SG4 run on YZn2Ga, thin (10-10)-oriented layer, thickness: approx. 7 Å, indexing: ordered cell (remark: doubtful) finished: density of states within about 0.2 eV of the Fermi energy = 0.497 states/eV per atom
LDA run on ordered KSbSe0.5Te1.5 (space group P1), neutral selenium on the antimony site (Se_Sb) (site 1 of 2), 32-atom cell, μ_i = μ_i(pure element) (remark: doubtful) finished: E_form = 1.00 eV
SevenNet-0 (machine-learned potential) run on langasite-type Ca3Al3Si2TaO14, neutral missing calcium atom (v_Ca), 46-atom cell, μ_i = μ_i(pure element) finished: E_form = 9.55 eV
PBEsol run on brookite (TiO2), (010) surface plane, 9.2 Å thick finished: surface formation energy = 1.00 J/m2 [lab value: TiO2 (brookite, Pbca): mean surface energy = 1 J/m² (calorimetry)]
HISS run on MnB4, thin (010)-oriented layer, around 11 Å in thickness (remark: doubtful) finished: density of states within about 0.2 eV of the Fermi energy = 0.082 states/eV per atom
LDA (VWN) run on 1T-Li2NiO2 finished: total magnetic moment per atom = 0.40 μB/atom
LDA run on orthorhombic CaGeO3 perovskite, (100) surface plane, 10.6 Å thick finished: IP = 6.63 eV
r²SCAN run on Na2AgAuTe2 (space group P-6m2), (11-20) surface plane, 7.0 Å thick finished: surface formation energy = 0.34 J/m2